{"compound": "Au6IBr3", "space_group": "Cmcm, No. 63", "method": "r2SCAN+D4", "calculated bandgap [eV]": 1.5}
{"compound": "Y3ScO6", "space_group": "R-3", "system": "no spin", "method": "DFT-PBE", "formation energy from the elements [eV per atom]": -3.6}
{"compound": "scheelite LLF", "method": "DFT-PBEsol", "formation energy from the elements [eV per atom]": -3.7}
{"compound": "intermetallic K2PtBi", "space_group": "Cmcm, No. 63", "method": "DFT-r2SCAN", "maximum atomic magnetic moment μ_max [Bohr magnetons]": 0.12, "volume magnetization μ0M [T]": 0.04, "abs(P(EF)) [%]": 47, "energy of the lowest non-ferromagnetic order relative to the ferromagnetic state [meV per magnetic atom]": 5}
{"compound": "Mn3Ir3Ge2B", "space_group": "P-62m, No. 189", "method": "DFT-r2SCAN", "maximum atomic magnetic moment μ_max [Bohr magnetons]": 3.81, "volume magnetization μ0M [T]": 1.25, "abs(P(EF)) [%]": 9, "energy of the lowest non-ferromagnetic order relative to the ferromagnetic state [meV per magnetic atom]": 104}
{"compound": "scandium oxychloride", "space_group": "Pmmn, No. 59", "method": "optB86b-vdW", "cell volume per atom [Å³ per atom]": 19}
{"compound": "Ca2LaSbO6", "space_group": "P2_1/c, No. 14", "method": "DFT-r2SCAN", "magnetic moment per atom [μ_B/atom]": 0.0}
{"compound": "Ir2Te3", "space_group": "Pbcn", "method": "DFT-HSE06", "calculated bandgap [eV]": 0.0}
{"compound": "NaLi5B2N4", "space_group": "P-1", "method": "a learned potential, on a structure that the potential relaxed and DFT didn't", "mean atomic volume of the structure optimised with a machine-learned potential and not with DFT [Å³ per atom]": 10.16, "energy of formation ΔEf from a machine-learned interatomic potential at the geometry optimized with that potential rather than DFT [eV per atom]": -0.856, "machine-learned force field energy above the hull of competing phases (MLFF-optimised geometry, not optimised by DFT) [meV per atom]": 31}
{"compound": "L21 Ir2MnGa", "method": "DFT-r2SCAN", "cell volume per atom [Å³ per atom]": 14}
{"compound": "Y2TlN", "space_group": "P63/mmc", "method": "DFT-r2SCAN", "G-modulus [GPa]": 53, "elastic modulus [GPa]": 133}
{"compound": "silver tetrafluoroaurate", "space_group": "I4/mcm, No. 140", "method": "DFT-HSE06", "calculated bandgap [eV]": 2.7}
{"compound": "titanium vanadium oxide (TiVO4)", "space_group": "Cm, No. 8", "method": "DFT-r2SCAN", "formation energy from the elements [eV per atom]": -3.0}
{"compound": "europium lutetium oxide (EuLu2O4)", "space_group": "Cmcm, No. 63", "method": "DFT-r2SCAN", "incompressibility [GPa]": 140}
{"compound": "potassium barium scandium sulfide (KBa2ScS4)", "space_group": "Cmmm, No. 65", "method": "r2SCAN+rVV10", "formation energy from the elements [eV per atom]": -2.2}
{"compound": "intermetallic PdSnBi", "space_group": "F-43m, No. 216", "method": "DFT-r2SCAN", "formation energy from the elements [eV per atom]": -0.2}